We ran HSE06 on O_i in a-Ga2O3 (at a site where it rests at charge 0 as a peroxide ion, with O bonded to Ga at 1.93 Å, Ga at 1.95 Å, and O bonded to Ga at 1.93 Å, Fermi level at the conduction band minimum, against ½O2) (remark: a learned potential made the glass; not checked against measurements, and a related check on crystals missed; a single hole may be bound too weakly; one site in one model) and found that its formation energy (charge -1) is 0.02 eV.

We ran r²SCAN on Mg-for-Ni substitution at the (110) twin boundary of MnP-structure NiSi (2.94 solute atoms per nm²) (remark: the solute changed the boundary's structure) and found that its shortest Mg-Si distance is 2.50 Å, its shortest Mg-Ni distance is 2.54 Å, its Bader charge of the Mg solute is 1.61 e and its expansion normal to the boundary, relative to the clean one is 0.22 Å.